Computed values

Crystal; Symmetry; System; Functional; E_form of a 5 nm particle from MLFF-relaxed slabs not re-relaxed in DFT [eV/atom]
Hg2InGa; I-42d; face: (0 0 1); r2SCAN+rVV10, with faces that a learned potential relaxed and DFT didn't; 0.165
beta-InGaO3; -; -; r2SCAN, with faces that a learned potential relaxed and DFT didn't; -1.846
MgV2O6; Pbcn; -; r2SCAN+U, with faces that a learned potential relaxed and DFT didn't; -2.476
Mn2Ni3Bi4; P42/m; -; r2SCAN, with faces that a learned potential relaxed and DFT didn't; 0.119
CuTi3N2; P63/mmc; -; r2SCAN, with faces that a learned potential relaxed and DFT didn't; -1.112
BaMgSiO4; P2_13; -; r2SCAN, with faces that a learned potential relaxed and DFT didn't; -3.004
Na4Pt3Bi2; P-62m; face: (0 0 1); r2SCAN, with faces that a learned potential relaxed and DFT didn't; -0.214
KNiO2; C2/m; -; r2SCAN+U, with faces that a learned potential relaxed and DFT didn't; -1.183